Calculations on Ag4CuIn (space group Cm) with DFT (PBEsol) yield a density of states within about 0.4 eV of the Fermi level of 0.280 states/eV per atom.
Calculations on a cadmium atom occupying a palladium lattice site (Cd$_\text{Pd}$) (next to 7 Au, 3 Cu and 2 Pd) in Au$_2$CuPd$_2$ (space group C2/m, No. 12) (25% Cd doping) with HSE03 yield a density of states within about 0.4 eV of the Fermi level of 0.278 states/eV per atom.
With rVV10+SOC, we obtain for 1T-S$_2$V a density of states within about 0.4 eV of the Fermi level of 0.620 states/eV per atom, a largest spin moment on one atom of 0.611 μB and a largest orbital moment on one atom, in size of 0.008 μB.
With DFT (PBEsol), we obtain for AlPtW (space group I-4m2, No. 119) a density of states within about 0.4 eV of the Fermi level of 0.485 states/eV per atom.